Computed values

CH₂C(O)CHCC(ads) on NiAl(100) with Al termination by rev-vdW-DF2 => smallest bond length between C of the adsorbate and Al of the surface 1.98 angstrom, smallest bond length between O of the adsorbate and Al of the surface 1.85 angstrom, d_max(C-C) within the adsorbate 1.45 angstrom, maximum C-H bond length within the adsorbate 1.10 angstrom, d(C–O) in the adsorbate 1.33 angstrom